DFT results

| Formula | Space group | System | Method | Remark | Valence band maximum below the vacuum level [eV] |
|---|---|---|---|---|---|
| reidite (ZrSiO₄) | - | (001) surface, 10.6-Å-thick slab | DFT (LDA) | - | 7.70 |
| wurtzite SiGe(11-20) surface | - | d_slab = 5.9 Å, hydrogen termination | HSE06@PBE | - | 5.45 |
| orthorhombic MgSiN₂(010) surface | - | 6.5-Å-thick slab | PBE0@PBE | - | 6.71 |
| InAlSb2 | R3m | (11-20) surface, 4.5 Å film | DFT (LDA) | - | 5.06 |
| TlGaSe₂(100) surface | I4/mcm | 15.6-Å-thick slab | HSE06@PBE | - | 5.78 |
| ZrO₂(100) surface | Pca2₁ | 10.5-Å-thick slab | HSE06@PBE | doubtful: the cells may differ in a second way, such as a distortion that only some of them made, so their differences needn't come from the stated change | 8.53 |
| SnGeSeTe | Pm | 2D slab, number of layers: 2 | rev-vdW-DF2 | doubtful | 4.17 |
| Sn₂GePb(11-20) surface | P3m1 | 4.6-Å-thick slab | DFT-PBE | - | 4.28 |
| Pb₂SSe(110) surface | P4/mmm | 12.2-Å-thick slab | DFT-PBE | - | 4.49 |
| Al₃P₂As(11-20) surface | P3m1 | 9.8-Å-thick slab | TPSS | - | 5.62 |
| CdF₂ | - | thin (111)-oriented layer, roughly 10 angstroms thick | HSE06@PBE | - | 9.97 |
| InGa₂PAs₂(11-20) surface | P3m1 | 4.0-Å-thick slab | DFT-HSE06 | - | 5.73 |